Computed values

Formula & Symmetry & Case & Theory & Remark & Result \\
\hline
Au$_{3}$Rb$_{2}$CsSbAs & R3m & - & GGA-PBEsol & - & energy of formation -0.45 eV per atom \\
theta-Al$_{2}$O$_{3}$ & - & Er$_{\mathrm{Al}}$ (4-fold site), substitution level 1/24 & GGA-PBEsol & - & lattice constant a 11.84 Å; lattice constant b 2.940 Å; lattice constant c 5.710 Å; mean distance from the doped site to its 4 nearest neighbours 2.038 Å; change in volume per atom 2.164 % \\
Au-Sn-Bi compound AuSn$_{2}$Bi & R3m & (11$\bar{2}$0) face, 8.5-Å-thick slab & r²SCAN & - & work function 4.14 eV \\
hafnium tantalum niobium carbide (HfTaNbC$_{3}$) & P3m1 & neutral v$_{\mathrm{Ta}}$ (site 1 of 2), 48-site supercell, all Δμ = 0 relative to the elemental phases & GGA-PBEsol & - & defect formation energy 5.70 eV \\
chromium boride (Cr$_{2}$B) & I4/mcm & O$_{\mathrm{B}}$, doped with 25% oxygen & r2SCAN+rVV10 & - & density of states within about 0.4 eV of the Fermi level 0.819 states/eV per atom \\
potassium lithium silver selenide (K$_{4}$Li$_{3}$AgSe$_{4}$) & I$\bar{4}$2m & - & DFT-LDA & - & energy of mixing from KAgSe and KLiSe in the P4/nmm structure -5.779 meV/atom \\
SnGe5 & P-3m1 & neutral Sn interstitial, 36-atom cell & GGA-PBEsol & doubtful: the cell, or its vacuum, may be too small for this result & largest shift of a host atom 2.046 Å \\
RhZn & Pm-3m & (110) surface, 10.5 Å film & BLYP & doubtful: the k-mesh, or the interpolation on it, may be too coarse & density of states within about 0.2 eV of the Fermi level 0.830 states/eV per atom \\
InClBr$_{2}$ & P1 & - & r2SCAN+rVV10 & - & calculated band gap 3.22 eV \\
Mo-Ru-Ni compound MoRu$_{2}$Ni$_{2}$ & I4mm & (110) face, 7.4-Å-thick slab & GGA-PBEsol & - & surface energy 2.89 J/m² \\
MgSiPAs & I2$_{1}$2$_{1}$2$_{1}$ & - & PET-MAD-S 1.6 (machine-learned potential) & - & volume 22.2 Å³ per atom \\
Ru-Pt-Ni compound RuPtNi$_{2}$ & P4/mmm & (110) face, 11.2-Å-thick slab & HSE & - & density of states within about 0.2 eV of the Fermi level 0.644 states/eV per atom \\
Y-Ti-Ir compound YTi$_{2}$Ir$_{2}$ & - & film, in (100) orientation,, ≈8-Å-thick layer with the outermost Ir substituted by Co, indices in the ordered crystal's lattice basis & GGA-PBEsol & - & mean distance to the nearest neighbour 2.432 Å; height between the outermost atoms 6.119 Å; distance from a replaced site to the nearest atom of the rest of the film 2.176 Å \\
Al$_{7}$Cu$_{2}$Ni$_{3}$PtCo & Amm2 & - & vdW-DF2 & doubtful: it includes the strain energy of another functional's geometry & energy of formation -0.49 eV per atom \\
Y3Cu & P4/mmm & (110) surface, 9.8 Å film & r2SCAN+SOC & - & work function 2.87 eV \\
Sc$_{6}$Ge$_{2}$PTe$_{3}$ & C2/m & (010) face, 5.9-Å-thick slab & DFT-LDA & - & work function 4.16 eV \\
AlYGeO$_{5}$ & Pbam & Zn$_{\mathrm{Al}}$, substitution level 1/4 & r²SCAN & - & net spin moment of the cell 1 μB; largest spin moment on one atom 0.306 μB \\
ordered CoGe$_{0.625}$Si$_{0.375}$ & R3 & Zn$_{\mathrm{Co}}$ (site 4 of 4), substitution level 1/16 & r²SCAN & - & substitution energy 1.65 eV \\
CoPSe & P213 & (001) surface, 13.8 Å film & r2SCAN+rVV10 & - & surface energy 1.41 J/m² \\
Bi$_{2}$AgO$_{3}$F & P2$_{1}$/m & (010) face, 7.1-Å-thick slab & r2SCAN+D4 & - & ionization potential 5.13 eV \\
niobium aluminum carbide (Nb$_{3}$Al$_{2}$C) & P4$_{1}$32 & Cr$_{\mathrm{Nb}}$, doped with 4.17% chromium & r²SCAN & - & lattice constant a 7.080 Å; mean distance from the doped site to its 2 nearest neighbours 2.112 Å; change in volume per atom -0.618 % \\
MoCs$_{2}$OBr$_{5}$ & I4mm & S$_{\mathrm{O}}$, substitution level 1/4 & SCAN0 & - & calculated widest gap near the Fermi level 3.135 eV; calculated gap between filled and empty levels 3.135 eV; net spin moment of the cell 4 μB; largest spin moment on one atom 1.174 μB \\
β-TaLi$_{3}$O$_{4}$ & C2/c & Pt$_{\mathrm{Li}}$ (site 3 of 3), substitution level 1/12 & r2SCAN+rVV10 & doubtful: it includes the strain energy of another functional's geometry & substitution energy 6.91 eV \\
Ta3Mo & Immm & neutral Mo vacancy, 36-atom cell & SOGGA & - & density of states within about 0.4 eV of the Fermi level 0.961 states/eV per atom \\
Mg-La-Zn compound Mg$_{2}$LaZn$_{2}$ & I4/mmm & (100) face, 8.6-Å-thick slab & DFT-LDA & - & work function 3.49 eV \\
KNbO3 & Amm2 & Sn substituting for Nb, 1 in 8 & GGA-PBEsol & doubtful & net spin moment of the cell 0.339 μB; largest spin moment on one atom 0.024 μB \\
stannite CdAg$_{2}$GeSe$_{4}$ & - & (100) face, 8.8-Å-thick slab & HISS+SOC & - & ionization potential 6.44 eV \\
manganese aluminum silicide (Mn$_{2}$Al$_{3}$Si$_{2}$) & Cm & - & MGGAC & - & density of states within about 0.4 eV of the Fermi level 0.436 states/eV per atom; spin polarisation near the Fermi level -2.84 %; largest spin moment on one atom 0.044 μB \\
ordered Ag$_{2}$Zn$_{0.5}$Cd$_{0.5}$GeSe$_{3}$Te & Pm & - & r²SCAN & - & volume 27.2 Å³ per atom \\
lanthanum cobalt boride (LaCo$_{4}$B$_{4}$) & P4$_{2}$/n & (001) face, 5.6-Å-thick slab & r²SCAN & - & mean distance to the nearest neighbour 1.995 Å; distance between the film's outermost nuclei 4.648 Å; shortest distance between two atoms 1.806 Å \\
cobalt silicide (Co$_{3}$Si) & Pm$\bar{3}$m & neutral v$_{\mathrm{Si}}$, supercell size: 32 atoms & r²SCAN & doubtful & net spin moment of the cell 36.58 μB \\
tin platinum sulfide (SnPt$_{4}$S$_{10}$) & P$\bar{1}$ & In$_{\mathrm{Pt}}$ (site 2 of 2), substitution level 1/8 & r²SCAN & doubtful: it includes the strain energy of another functional's geometry & substitution energy 0.60 eV \\